Simulation summary

formula, symmetry, case, lab value, method, remark, result
LaAg2, "Imma, No. 74", "Mg replacing Ag (Mg(Ag)), substitution level 1/16", -, GGA-PBEsol, -, substitution energy 0.19 eV
LaLuO3, "P3m1, No. 156", "(11-20) surface, 3.8 Å thick film", -, GGA-PBE, -, surface energy 0.86 J/m²
CuPt-type InGaAs2, -, "(11-20) surface, 6.3 Å thick film", -, GGA-PBE, -, ionization potential 4.98 eV
CoNi2PdSi8, Pmm2, -, -, SevenNet-0 (machine-learned potential), -, bulk modulus 148 GPa
chalcopyrite AgGaS2, -, "(110) surface, 6.1 Å thick film", -, HSE06@PBE, -, ionization potential 6.81 eV
PbSi3C4, "P3m1, No. 156", -, -, GGA-PBEsol, -, elastic constant C13 60.42 GPa; elastic constant C33 443.4 GPa; elastic constant C44 103.4 GPa; Poisson's ratio (Hill average) 0.207; longitudinal speed of sound in a polycrystal 7.786 km/s; transverse speed of sound in a polycrystal 4.731 km/s
Sb2Se2Te, -, "As substituting for Te in a sheet, 14.3% As", -, GGA-PBE, -, work function 5.46 eV
half-Heusler ZrPdSn, -, "In replacing Sn (In(Sn)), substitution level 1/8", -, AM05, doubtful: it includes the strain energy of another functional's geometry, substitution energy 1.10 eV
InGaSb2, "Cm, No. 8", "Al replacing Ga (Al(Ga)) (6-fold site), substitution level 1/8", -, r²SCAN, -, lattice constant a 6.568 Å; lattice constant b 5.557 Å; lattice constant c 11.20 Å; mean distance from the doped site to its 6 nearest neighbours 2.909 Å; change in volume per atom -0.012 %
vacancy-ordered double perovskite Cs2PdI6, -, "Pt replacing Pd (Pt(Pd)), substitution level 1/4", -, GGA-PBEsol, -, lattice constant a 11.20 Å; mean distance from the doped site to its 6 nearest neighbours 2.676 Å; change in volume per atom 1.289 %
AgAl5, "C2/m, No. 12", "(100) surface, 7.0 Å thick film", -, r²SCAN, -, mean distance to the nearest neighbour 2.826 Å; distance between the film's outermost nuclei 4.758 Å; shortest distance between two atoms 2.826 Å
orthorhombic tridymite (SiO2), "C2221, No. 20", "(110) surface, 13.1 Å thick film", "SiO2 (amorphous): mean surface energy 0.259 J/m² (296 K, heat of solution)", GGA-PBEsol, -, surface energy 1.88 J/m²
MgCdHgO3, Cm, -, -, SevenNet-0+D3(BJ) (machine-learned potential), -, energy of formation -1.33 eV per atom
TaFe2, Fd-3m, "Nb substituting for Ta, 1 in 8", -, r²SCAN, -, density of states within about 0.4 eV of the Fermi level 0.959 states/eV per atom; spin polarisation near the Fermi level 13.78 %; net spin moment of the cell 30.77 μB; largest spin moment on one atom 2.156 μB
CdTe, -, "(110) surface, 9.2 Å thick film", -, PET-OMAD-S+D3(BJ) (machine-learned potential), -, surface energy 0.47 J/m²
α-Si3N4, "P31c, No. 159", "S replacing N (S(N)) (site 1 of 4), substitution level 1/16", -, GGA-PBE, -, net spin moment of the cell 1 μB; largest spin moment on one atom 0.121 μB
hcp Ni, -, "(10-10) surface, 4.3 Å thick film", -, GGA-PBE, -, net moment 0.72 μB per atom
LuRuB4, "Pbam, No. 55", "(010) surface, 11.4 Å thick film", -, GGA-PBE, -, work function 4.50 eV
W3Ge2Si4, "C2/m, No. 12", "(010) surface, 6.8 Å thick film", -, DFT-LDA, -, density of states within about 0.2 eV of the Fermi level 0.706 states/eV per atom
In, "R-3m, No. 166", "(10-11) surface, 5.8 Å thick film", -, GGA-PBE, -, mean distance to the nearest neighbour 3.263 Å; distance between the film's outermost nuclei 2.866 Å; shortest distance between two atoms 3.263 Å
Ge2Sn, "P-3m1, No. 164", -, -, r²SCAN, -, density of states within about 0.2 eV of the Fermi level 0.064 states/eV per atom
In2GaPAs2, "P3m1, No. 156", "(11-20) surface, 8.3 Å thick film", -, GGA-PBEsol, -, electron affinity 3.95 eV
In2GaAl3N6, "Cm, No. 8", "Zn replacing In (Zn(In)) (site 1 of 2), substitution level 1/6", -, DFT-LDA, doubtful: it includes the strain energy of another functional's geometry, substitution energy 1.09 eV
delafossite PtCoO2, -, "(11-20) surface, 8.4 Å thick film", -, DFT-LDA, -, net moment 0.14 μB per atom